{"compound": "clean β-Si3N4(0001) slab", "system": "N atom (in C4H11NSi; bonded to 2 C and Si, and to Si of the surface) of reacted SiMe3(NMe2) (split into C4H11NSi (on N and Si), H (on N) and CH3 (on Si)), coverage 0.67 per nm²", "method": "r2SCAN+rVV10", "remark": "the surface is metastable, as it has a lower form; other products may be lower", "shortest N–C bond length [Å]": 1.50, "largest bonded N–C distance [Å]": 1.51, "bonded N–Si distance [Å]": 1.89, "N–Si bond length to the surface [Å]": 1.84, "vertical position with respect to the top non-H surface atom prior to adsorption [Å]": 1.3}
{"compound": "Co2B", "space_group": "I4/mcm, #140", "method": "r2SCAN+rVV10//rev-vdW-DF2", "remark": "not checked against measurements", "Gibbs free energy of formation at 200 °C (harmonic approximation) [eV/atom]": -0.235, "Gibbs free energy of formation at 300 °C (harmonic approximation) [eV/atom]": -0.238, "Gibbs free energy of formation at 400 °C (harmonic approximation) [eV/atom]": -0.240}
{"compound": "H-terminated Si(001)-(2×1) under +1.5% in-plane strain", "system": "reaction H* + H* → H2(g) (recombinative desorption) at the two atoms of one dimer (Si-H and Si-H), 2.44 nm² cell", "method": "r2SCAN+rVV10", "remark": "this method missed its lab check on barriers", "activation barrier [eV]": 2.68, "reverse reaction barrier relative to the adsorbed product state [eV]": 0.51}
{"compound": "bilayer of a-Al2O3 on top of a-SiO2", "system": "Si atom (bonded to 1 H at 1.47 Å and 3 O at 1.59 to 1.69 Å; bonded to the added H; 0.1 Å into the amorphous Al2O3 from the interface) at an O vacancy with added H (charge +1; 0.3 Å into the amorphous Al2O3 from the interface) in a stack", "method": "HSE", "remark": "one small model of the interface; includes a wider rearrangement of the stack", "IAO-derived net atomic charge q(Si) in the ground state [e]": 1.54}